First-principles data

Sn3Ge2C [I-4m2] was studied in HSE, where its softest optical mode frequency at q = 0 (negative if unstable) equals 52.45 cm^-1. InO3Sc [R3c] was studied in DD-r2SCANH, where its calculated minimum vertical band gap equals 5.391 eV.